{"compound": "N on O's site in amorphous InGaZnO4 of low density (5.24 g/cm³)", "system": "at an O site originally bonded to Ga at 1.83 Å, Zn at 1.98 Å, In at 2.05 Å", "method": "HISS", "remark": "a learned potential made the glass; not checked against measurements, and a related check on crystals missed; one site in one model", "(+/−) CTL below the CBM [eV]": 1.88, "(+/−) CTL above the VBM [eV]": 1.48}